DFT results

When the reaction NiCp2 → C10H9Ni* + H* (by C-H scission; NiCp2 = bis(cyclopentadienyl)nickel) at a full inhibitor layer of aniline (bound by aniline → C6H6N* + ½ H2; 1.9 per nm²), less one molecule per cell, on bare Ru(0001) (1.57 nm² cell) is calculated with r²SCAN+rVV10, the reacting C···H separation at the transition state is 1.57 Å, the reacting H···Ru separation at the transition state is 1.66 Å and the reacting C···Ru separation at the transition state is 2.05 Å.